First-principles data

RhInNa$_2$Se$_4$ (P2/m)
functional: TPSS
remark: doubtful: it includes the strain energy of another functional's geometry
mixing energy relative to NaRhSe$_2$ and NaInSe$_2$ in the R-3m structure: 16.01 meV atom⁻¹